## monoclinic In3N6Sc2Y (space group C2/m), (100) surface, 14.7 Å film
GGA-PBEsol results
work function Φ: 4.32 eV